DFT results

compound & symmetry & method & ΔH$_f$ [eV/atom] \\
\hline
triclinic Ga$_2$Al$_2$TeSe$_5$ & P1, #1 & PET-OMat-S (machine-learned potential) & -0.65 \\